DFT results

AuNb5Ta4 (space group P4/mmm, tetragonal) by r2SCAN meta-GGA => incompressibility 190 GPa
OsLaSi3 (space group I4mm, tetragonal) by r2SCAN meta-GGA => N(EF) including spin-orbit coupling 0.39 per eV per atom, cohesion energy calculated with SO coupling 5.78 eV/atom
CuZnPu2O8 (space group Cmmm) by r2SCAN meta-GGA => absolute local spin moment on Cu including SOC 0.66 μ_B, absolute local spin moment on Pu including SOC 1.74 μ_B, absolute local spin moment on O including SOC 0.12 μ_B, total spin moment (SOC included) 2.77 μB per formula unit
Zn11CuZr (space group C2/m, monoclinic) by r2SCAN meta-GGA => free-carrier plasma energy without interband screening 5.15 eV, minimum principal-axis bare plasma energy ħω_p,min 4.34 eV, lowest plasmon energy 13.20 eV, −ε1/ε2 at 633 nm 0.00, fraction of incident sunlight absorbed by an opaque specimen 37 %, visible light transmittance of a 10 nm film 20 %